Simulation summary

Within DFT (PBEsol), CdZn2P2 [P-42m] (at 15 GPa) is found to have a volumetric strain of -13.37 %.
MgCd2BeS4 [P3m1] was studied in r2SCAN meta-GGA, where its average electron effective mass equals 0.25 mₑ.
Within BLYP, NiAs-type CrTe (-2.4% biaxial strain in the (11-20) plane) is found to have a density of electronic states g(E) within roughly 0.2 eV on either side of the Fermi level of 0.705 states/eV per atom, a spin polarisation near the Fermi level of 29.96 % and a maximum site-projected spin moment of 3.064 μ_B. In the lab, unstrained CrTe (NiAs type, P63/mmc) shows an ordered moment of 2.45 μB (for Cr).
Within PET-OMAD-S (machine-learned potential), PbCd2ZnSe4 [P3m1] is found to have a mean atomic volume of 28.7 Å3/atom.